First-principles data

PBEsol gives rhombohedral CdHfN2 in R-3m a volume of 14.7 Å³ per atom.